Calculated properties

1. HfO2 (Pca21), B diffusing interstitially, path: the lowest for long-range travel along one line, charge -1: r²SCAN (remark: not checked against measurements) activation energy for migration 1.21 eV
2. adsorbed Si atom on Si-terminated LuSi(110) (CrB structure), ideal cut, lowest-energy termination: PBEsol (remark: the same calculation in r2SCAN missed its lab check on pure metals' adatoms; uses lower magnetic states in which it wasn't relaxed) migration barrier along [001] 1.15 eV, activation energy Q for [001] diffusion, formation plus migration, at exact stoichiometry and 300 °C 1.48 eV, migration energy Em for motion across [001] 1.22 eV, Ea of diffusion ⊥ [001], formation energy included, stoichiometric crystal at 300 °C 1.55 eV
3. single aluminum atom adsorbed on the Al-terminated (111) facet of Al2Sc in the C15 structure, ideal cut, lowest-energy termination: r²SCAN (remark: this method missed its lab check on pure metals' adatoms; uses lower magnetic states in which it wasn't relaxed) hopping barrier 0.93 eV, ΔEf + ΔEm for diffusive transport, stoichiometric crystal at 300 °C 1.76 eV
4. Al3Sc (Pm-3m), Mo migration by the vacancy mechanism, on Al's site, paired with a vacancy of Al: RPBE on r2SCAN geometries (remark: not checked against measurements; activation energies built on it missed their lab check) Em (3D) 1.90 eV, E_saddle,max (solute hops) − E_min (solute–vacancy pair) 1.90 eV
5. Mo (Im-3m), B migration by the interstitial mechanism, path: the lowest for long-range travel: r²SCAN activation energy for migration 1.30 eV
6. wurtzite AlN (P63mc), Mo diffusing interstitially, path: the lowest for long-range travel within one plane, charge +2: HSE06 (remark: not checked against measurements) activation energy for migration 2.33 eV, pressure derivative of the migration barrier, dE_m/dP 0.5 Å^3
7. cubic GaP, Al diffusing interstitially, path: the lowest for long-range travel, charge +3: HSE06 (remark: not checked against measurements) activation energy for migration 1.22 eV, pressure derivative of the migration barrier, dE_m/dP 0.0 Å^3, biaxial strain sensitivity of the activation energy for migration, (001) plane, tension positive 0 meV/%, smallest signed change in migration barrier per unit tensile strain over all orientations, uniaxial stress along [110] -8 meV/%, highest change in migration barrier per unit tensile strain over all orientations, uniaxial stress along [110] 8 meV/%
8. MoC (P-6m2), vacancy-assisted Cu migration, on C's site, paired with a vacancy of C: RPBE on r2SCAN geometries (remark: not checked against measurements; activation energies built on it missed their lab check) activation energy for migration within the (001) plane 1.74 eV, upper-bound activation energy for migration in three dimensions 4.29 eV, E_saddle,max (solute hops) − E_min (solute–vacancy pair) 0.56 eV
9. Rh vacancy on Si-terminated B20 RhSi(111), ideal cut, lowest-energy termination: r²SCAN (remark: this method missed its lab check on pure metals' adatoms; a lower path may exist; this ideal face wouldn't be stable in equilibrium) hopping barrier 2.08 eV, ΔEf + ΔEm for diffusive transport, stoichiometric crystal at 300 °C 3.81 eV
10. Ti5Si3 (P63/mcm), vacancy-assisted Au migration, on Ti's site, paired with a vacancy of Ti: r²SCAN (remark: not checked against measurements; activation energies built on it missed their lab check) migration energy along [001] 2.72 eV, upper-bound activation energy for migration in three dimensions 3.20 eV, E_saddle,max (solute hops) − E_min (solute–vacancy pair) 1.13 eV
11. quartz (SiO2) (P3221), He diffusing interstitially, path: the lowest for long-range travel along one line, charge 0: r²SCAN (remark: a loosely converged saddle; an unconfirmed saddle; not checked against measurements) activation energy for migration 0.25 eV, pressure derivative of the migration barrier, dE_m/dP 0.5 Å^3, biaxial strain sensitivity of the activation energy for migration, (001) plane, tension positive -15 meV/%, smallest signed change in migration barrier per unit tensile strain over all orientations, uniaxial stress along [100] -32 meV/%, highest change in migration barrier per unit tensile strain over all orientations, uniaxial stress along [100] 8 meV/%
12. Al vacancy hopping along the symmetric Σ3 (111)[1-10] tilt boundary in CsCl-structure RuAl: r²SCAN (remark: not checked against measurements) migration barrier along [1-10] 2.07 eV, migration barrier along [11-2] 2.07 eV